{"formula": "ZrK2O3", "sg": "#62", "case": "at 300 K", "xc": "r²SCAN", "size of cubic forces relative to harmonic forces in per cent for classical thermal motion": 16, "percentage share of four-phonon interactions in the scattering of heat-conducting phonons": 14, "tunnelling contribution as a percentage of thermal conductivity": 20}
{"formula": "TaCa2Na3O6", "sg": "#70", "case": "at 300 K", "xc": "r²SCAN", "frequency below which phonons contribute 50% of κL [1/cm]": 64, "frequency below which phonons contribute 90% of κL [1/cm]": 174}